Crystal	System	Method	Remark	Result
dissociation of adsorbed AlI2 into adsorbed AlI and I on Cu(111)	-	r²SCAN+rVV10//rev-vdW-DF2	this method puts whole depositions too far uphill	ΔE of reaction with adsorbates at infinite separation -0.19 eV
Si28B6P4O75 model of BPSG with three B and two P for every 14 Si	reaction B-O + H2O → B-OH + H-O of one molecule with one B-O bond, lowest value found among bonds of this type	rev-vdW-DF2 on r²SCAN+rVV10 geometries	the same calculation in r2SCAN+rVV10 missed its lab check on reaction energies; the glass is a bond-switching model	E(product) − E(empty glass) − E(free molecule) -0.80 eV
dissociation of adsorbed SiCl2 into adsorbed SiCl and Cl on Mo(110)	-	r²SCAN+rVV10//rev-vdW-DF2	not checked against measurements	ΔE of reaction with adsorbates at infinite separation -1.50 eV
SiCl3N(C(CH3)(NCH(CH3)2))(CH(CH3)2)* → iPr-amd* + SiCl3* on the Ni/Si-terminated NiSi(111) surface	iPr-amd: N,N'-diisopropylacetamidinate	r²SCAN+rVV10//rev-vdW-DF2	not checked against measurements; a lower, chelated state may have been missed	ΔE of reaction with adsorbates at infinite separation -1.79 eV
the reaction SiH3* → SiH2* + H* on Si-terminated NbSi2(10-12)	-	RPBE//rev-vdW-DF2	not checked against measurements	ΔE of reaction with adsorbates at infinite separation -0.38 eV
dissociation of adsorbed CH2CCCHCHCHCO into adsorbed CH2CCCHCHCHC and O on Rh(211)	-	RPBE//rev-vdW-DF2	not checked against measurements	ΔE of reaction with adsorbates at infinite separation -0.33 eV
a-HfO2 (6.7 OH/nm²)	reaction O-H* + Hf(MeCp)2Me(OMe) → O-Hf(MeCp)2(OMe)* + CH4 (Hf(MeCp)2Me(OMe) = methoxo(methyl)bis(methylcyclopentadienyl)hafnium) at a full inhibitor layer of acetic acid (bound by AcOH + OH* → C2H3O2* + H2O; 6.7 per nm²), less one molecule per cell,, 1.19 nm² supercell	optB88-vdW//r²SCAN+rVV10	not checked against measurements; a surface atom is drawn up, over an unknown barrier; one patch of a glass that a learned potential made	reaction energy with the products still adsorbed, referenced to the separated reactants -1.81 eV; energy of the separated products relative to the separated reactants -1.57 eV
dissociation of adsorbed CHCHCHCHCH into adsorbed CHCHCHCHC and H on W(110)	-	r²SCAN+rVV10//rev-vdW-DF2	not checked against measurements	ΔE of reaction with adsorbates at infinite separation -0.68 eV